## P–vacancy center in Si (thickness 1.9 µm, doping 2e14 cm⁻³)
VASP (PBE, one k-point) results
first defect level above the valence band maximum: 0.628 eV
EC − ET of the last level: 0.179 eV
log10 of the dark current per unit area: -11.7 A/cm²

## Te–Al pair in 3 µm thick Si doped to 1.5 × 10¹⁵ cm⁻³
PBE plus HSE06's difference at one k-point, with HSE06 band edges results
first defect level above the valence band maximum: 0.984 eV
EC − ET of the last level: 0.171 eV

## Te–Sn pair in 15-µm-thick silicon with a doping concentration of 1×10¹⁴ cm⁻³
VASP (PBE, one k-point) results
first defect level above the valence band maximum: 0.473 eV
EC − ET of the last level: 0.443 eV
log10 of the dark current per unit area: -14.8 A/cm²